CoPdP2O7 (C2) by HSE06 -> computed E_gap 2.67 eV
Sc8CoPt2 (C2/m) by r2SCAN -> total DOS at the Fermi energy calculated with SOC 0.80 per eV per atom, cohesive energy including spin-orbit coupling 4.90 eV/atom
MnH10C8O12 (P-1) by r2SCAN+U+rVV10 -> zz component of the Mn electric-field-gradient tensor in its principal axis system -3.11 ×10²¹ V/m², Mn quadrupolar asymmetry parameter η_Q 0.78, abs(C_Q) for Mn 24.8 MHz, max. NQR freq. (Mn) 6.81 MHz
C12H28Br12Cu6N4Pb (R-3) by r2SCAN+rVV10 -> electron band mass 1.20 m_0